Calculated properties

r2SCAN predicts that an O vacancy with added H and F near the interface of SiO2 on the polar faces of 4H-SiC (0.9 Å into the amorphous SiO2 from interface 1, the Si face (0001) of 4H-SiC against SiO2) (remark: one site in one model; one charge is only metastable; its depth differs with its charge; the same calculation in HSE06 missed its lab check) has a transition level above valence band of 4H-SiC (+1/0) of -0.29 eV.